low-density amorphous InGaZnO4 (4.75 g/cm³), O atom (neighbours Ga at 1.84 Å (which has 4 O), Ga at 1.88 Å (3 O), In at 2.16 Å (5 O); 2.53 Å from the defect) at an O vacancy holding one H (charge 0; as H on metal; the missing O was bonded to 2 In and 1 Ga; nearest metals Ga at 1.8 Å, In at 2.2 Å, In at 2.4 Å, Ga at 3.3 Å and Zn at 3.3 Å) | HSE06 on r²SCAN geometries (remark: a learned potential made the glass; it may ionize in a larger cell; this form is never the stable one in HSE06) | Ns↑ − Ns↓ in the atom's PAW sphere: 0.021 electrons | on-site p spin magnetisation within the PAW radius: 0.043 electrons